At the PBEsol on HSE06 geometries level, Cl on O's site next to Y on Zr's site in monoclinic ZrO2 (P21/c) (charge -1, spin 1/2, on the O site with 3 Zr at a mean 2.09 Å, about C1 symmetry, nucleus: Zr with 7 O at 2.00 to 2.34 Å, 3.29 Å from the atom with the most spin) (remark: not checked against measurements) shows a quadrupole coupling eQVzz/h of ⁹¹Zr of 24.0 MHz.